Computed values

With r2SCAN+rVV10, we obtain for a Br atom (in HBr; bonded to H; accepting an H bond from O) of reacted HBr (split into Br (with no bond to the surface) and H (on O)) on (OH + H)/Si(100)-(2×1) (one pair per dimer, all OH on one side of the row) (coverage 0.85 per nm²) (remark: other products may be lower) a length of the Br–H bond of 1.78 Å, an accepted H-bond length (H···acceptor, O donor) of 2.25 Å and a height above the topmost non-hydrogen atom of the adsorbate-free surface of 0.6 Å.